First-principles data

InGa4P4As (space group Imm2), magnesium substituting for gallium (Mg_{Ga}) (site 3 of 4), on 1 of 12 sublattice sites
functional: HSE06
calculated widest gap in the density of states around EF: 1.815 eV
calculated energy gap between occupied and unoccupied states: 0.000 eV

Mn-Au compound MnAu3 (space group P63/mmc), (0001) facet, thickness t = 4.7 Å
functional: PBEsol+DMFT
remark: not the ground state
maximum PM-phase persistent d-shell moment: 4.121 Bohr magnetons
maximum equal-time d-shell moment: 4.182 Bohr magnetons

strontium copper germanide (SrCu3Ge2) (space group C2/m)
functional: PBEsol
K0: 80 GPa

Au-Cu-Al compound Au6CuAl2 (space group Fmmm), (001) facet, thickness t = 12.4 Å
functional: BEEF-vdW
work function Φ: 5.0 eV

Ca-Y-Sn compound CaYSn2 (space group P4/mmm)
functional: PBEsol
elastic tensor component C33: 102.9 GPa
elastic tensor component C44: 31.54 GPa
Poisson's ratio (Hill): 0.285

Ca-La-Y-Ag compound CaLaYAg (space group P4mm), (110) facet, thickness t = 12.8 Å
functional: HSE06
work function Φ: 2.9 eV

Nb6RuIn (space group Pm-3), neutral Nb-on-Ru antisite, 32-atom cell, from the pure elements
functional: MS-B86bl
remark: doubtful: it includes the strain energy of another functional's geometry
formation energy E_f: 0.8 eV

TaSiC2 (space group Cm), (010) surface, 8.1 Å film
functional: r2SCAN
mean nearest-neighbour distance: 1.890 Å
film thickness t from the outermost nuclear positions: 6.743 Å
minimum interatomic distance: 1.794 Å

Mo6GaSi (space group Pm-3), Nb substituting for Mo, 1 in 24
functional: mBEEF
remark: doubtful: it includes the strain energy of another functional's geometry
substitution energy E_sub: -0.3 eV

wurtz-stannite MgCu2SiS4, arsenic substituting for silicon (As_{Si}), on 1 of 4 sublattice sites
functional: r2SCAN0
calculated energy gap between occupied and unoccupied states: 1.551 eV
net spin magnetic moment per cell: 0.998 Bohr magnetons
maximum local spin moment: 0.159 Bohr magnetons

barium lanthanum ruthenium oxide (Ba2LaRuO6) (space group P-1), chlorine substituting for oxygen (Cl_{O}) (site 1 of 3), on 1 of 24 sublattice sites
functional: HISS
remark: not the ground state; doubtful
calculated widest gap in the density of states around EF: 0.932 eV

Pt-Cu compound Pt2Cu (space group P63/mmc)
functional: r2SCAN+D3(BJ)-ATM
electronic density of states near the Fermi level (within about 0.2 eV): 0.843 states/eV per atom

Ca5MgTe5S (space group Cm)
functional: r2SCAN
formation energy from the elements: -1.8 eV atom⁻¹

TiCu2Ge (space group P4/mmm)
functional: HISS
K0: 134 GPa

strontium copper oxide (Sr2Cu3O5) (space group Immm)
functional: v2-sregTM
electronic density of states near the Fermi level (within about 0.4 eV): 0.447 states/eV per atom

gallium (space group Cmcm), (010) facet, thickness t = 12.0 Å
functional: r2SCAN
work function Φ: 4.5 eV
measured: Ga (orthorhombic, Cmce): work function = 4.2 eV